[ωB97M-V/C-PCM//B3LYP-D4] Si-N bond-breaking reaction in wet etching of silicon nitride by aqueous H₃PO₄ plus H₃O⁺ (cluster model Si(NH₂)₃-N(SiH₃)₂), 3 extra explicit H2O, [preassociated etchant] = 1 M, associative mechanism (remark: this method missed its lab check; in ωB97M-V/SMD it lies below a neighboring minimum, so is no barrier from that side): G(TS2) − G(separated reactants) for H transfer at 25 °C = -61.9 kJ/mol, relative Gibbs energy of TS4 (hydrogen transfer, 25 °C, separated reactants taken as zero) = -108.6 kJ/mol
[ωB97M-V/SMD//B3LYP-D4] the aqueous cleavage of the Ge-O bond of Ge(OH)3-OSiH3 (a cluster model of SiGe's oxide) by acid hydrolysis with H3O⁺, no further explicit waters, etchant at 1 mol/L, associative path (remark: this method missed its lab check; the vibrations don't confirm a saddle; with so few waters the separated reactants lie too high, so the etchant seems too reactive): ΔG(isolated reactants → transition state 2) for cleavage of the Ge–O bond at 25 °C = 45.9 kJ/mol
[DLPNO-CCSD(T)/CBS//B3LYP-D4 plus ωB97M-V/SMD solvation] the aqueous cleavage of the Si-N bond of Si(NH2)(OH)2-NH2 (a cluster model of silicon nitride) by water (helped by NH3), 3 further explicit waters, etchant at 1 mol/L, associative path (remark: this method missed its lab check; in ωB97M-V/SMD it lies below a neighboring minimum, so is no barrier from that side): G(TS2) − G(separated reactants) for H transfer at 25 °C = 20.5 kJ/mol
[ωB97M-V/C-PCM//B3LYP-D4] H₃PO₄-promoted aqueous-phase hydrolysis of the Si-O linkage in the SiH(GeH₃)₂-OH cluster representing SiGe, 1 M etchant, 3 more waters treated explicitly, associative channel (remark: this method missed its lab check; in ωB97M-V/SMD it lies below a neighboring minimum, so is no barrier from that side): Gibbs free energy ΔG at 25 °C of the second transition state, in which the Si–O bond breaks and H is transferred, referenced to infinitely separated reactants = 61.3 kJ/mol
[ωB97M-V/C-PCM//B3LYP-D4] rupture of the Si–Cl bond of the post-halogen-etch silicon model cluster Si(SiH₃)₃–Cl by HF(aq), 1 further explicit water, etchant at 1 mol/L, associative path (remark: this method missed its lab check; no saddle was found, so a constrained structure stands in for it; in ωB97M-V/SMD it lies below a neighboring minimum, so is no barrier from that side): ΔG(isolated reactants → transition state 2) for cleavage of the Si–Cl bond at 25 °C = 61.8 kJ/mol
[r²SCAN-D4/SMD//B3LYP-D4] aq. H₂O₂ oxidation of Al(OH)₂(H₂O)-SbH₂ (Al-Sb bond, AlSb cluster model), stepwise oxidation mechanism, 3 additional explicit waters, etchant concentration 1 mol/L (remark: this method missed its lab check; includes the metal's uptake of water; the metal may hold too few waters): G(TS2) − G(separated reactants) for H transfer at 25 °C = 7.7 kJ/mol, relative Gibbs free energy G_rel of TS3 versus separated reactants, Sb-O formation, Al-Sb and O-O bond breaking and H transfer, 25 °C = -13.0 kJ/mol
[LC-ωPBE-D3(BJ)/SMD//B3LYP-D4] aqueous cleavage of the Si-O bond of Si(OH)-O at a corner of the cube Si8O12, whose other corners bear H (a cluster model of SiO2) by HF with H3O⁺, 3 extra explicit H2O, [preassociated etchant] = 1 M, associative mechanism (remark: this method missed its lab check; in ωB97M-V/SMD it lies below a neighboring minimum, so is no barrier from that side): Gibbs free energy ΔG at 25 °C of the second transition state, in which the Si–O bond breaks and H is transferred, referenced to infinitely separated reactants = 64.3 kJ/mol
[ωB97M-V/C-PCM//B3LYP-D4] Zn-O bond cleavage in Zn(OH)(H₂O)₂-OZn(OH)(H₂O)₂ (a cluster model for In, Ga, Zn or Sn oxides such as IGZO or ITO) by H₂PO₄⁻ in aqueous solution, explicit solvation by 3 further H2O, 1 mol dm⁻³ etchant, mechanism in which the metal first coordinates the new ligand (remark: this method missed its lab check; in ωB97M-V/SMD it lies below a neighboring minimum, so is no barrier from that side; includes the metal's uptake of water; the metal may hold too few waters; forms with a further bridge, which can be much lower, were left out): G(TS2) − G(separated reactants) for H transfer at 25 °C = -33.0 kJ/mol
[PBE0-D3(BJ)/SMD//B3LYP-D4] splitting of SiH₃-Br at the Si-Br bond by F⁻ under aqueous conditions, 1 M etchant, 3 more waters treated explicitly, associative channel (remark: this method missed its lab check; no saddle was found, so a constrained structure stands in for it): ΔG(isolated reactants → transition state 2) for cleavage of the Si–Br bond at 25 °C = -30.0 kJ/mol
[ωB97M-V/C-PCM//B3LYP-D4] aqueous-phase oxidation of GeH(GeH₃)₂-SiH₃ (a cluster representing SiGe) at the Ge-Si bond by the HO₂⁻ ion, stepwise oxidation mechanism, 3 additional explicit waters, etchant concentration 1 mol/L (remark: this method missed its lab check): ΔG(isolated reactants → transition state 2) for cleavage of the Ge–Si bond at 25 °C = 25.9 kJ/mol